DFT results

| compound | case | functional | remark | result |
|---|---|---|---|---|
| amorphous Si3N4 with 4.3 NH2 and 4.3 NH per nm² | reaction Mo(PhEt)2 → Mo(PhEt)* + PhEt (Mo(PhEt)2 = bis(ethylbenzene)molybdenum) at a full inhibitor layer of butanal (bound by butanal → C4H8O*; 0.9 per nm²), 1.16 nm² cell | rev-vdW-DF2//r²SCAN+rVV10 | not checked against measurements; from a constrained structure, not a true saddle; its edge-sharing tetrahedra may be unusually reactive; one patch of a glass that a learned potential made; the slab has a lower form | E$_{TS}$ relative to the separated reactants 0.52 eV; increase in TS energy caused by the inhibitor, relative to the uninhibited surface, each at its best site -0.36 eV |
| gas-phase reaction AlH2(NEt2) → AlH3 + EtN=CHMe | - | PBE0-D3(BJ) | - | modulus of the imaginary harmonic frequency of the transition structure 624 cm⁻¹; breaking C-H bond length in the transition state 1.754 angstrom; breaking Al-N bond length in the transition state 1.961 angstrom; d$_{TS}$(Al-H), forming bond 1.706 angstrom |